N diffusion along the Rh Σ5(001) twist GB (fcc) was studied in RPBE (remark: the same calculation in r2SCAN missed its lab check), where its energy of the substitutional N above the most stable state of N there equals 0.59 eV and its energy of the interstitial N above the most stable state of N there equals 0.00 eV.